First-principles data

At the r2SCAN ΔSCF on r2SCAN+rVV10 geometries level, a Cl atom (bonded to Ga of the surface) of reacted HCl (split into Cl (on Ga) and H (on N)) on bare GaN(10-10) (coverage 1.01 per nm²) (remark: its lab check passed, but had no case like this; other products may be lower) shows a BE(Cl 2p3/2) relative to E_vac of the surface prior to adsorption (single-line experimental calibration) of 203.35 eV. At the HSE06 ΔSCF on r2SCAN+rVV10 geometries level, a surface Cl atom (bonded to Al, and to Zr of the adsorbate; 0.1 Å below the adsorbate-free surface's top heavy atom) beside the adsorbed product of the step O-H* + Zr(NMe2)4 → O-Zr(NMe2)3* + HNMe2 on chlorinated α-phase Al2O3(0001) bearing 5.1 terminal chlorine (Cl) and 5.1 bridging OH groups per nm² (coverage = 0.73/nm2) (remark: its lab check passed, but had no case like this; the product may have lower forms) shows a BE(Cl 2p3/2) relative to E_vac of the surface prior to adsorption (single-line experimental calibration) of 206.87 eV.